Calculated properties

crystal	symmetry	system	method	remark	result
Cu2InAlTe4	I-4	Te vacancy	DFT-HSE06	-	(−2/0) CTL above the VBM 1.24 eV; (−2/0) CTL below the CBM 0.31 eV
cubic diindium trioxide	-	substitutional N impurity at the O site next to a vacancy on the O sublattice	DFT-r2SCAN	the host may rearrange around N_O–v_O(+4)	(+1/+4) CTL above the VBM 0.15 eV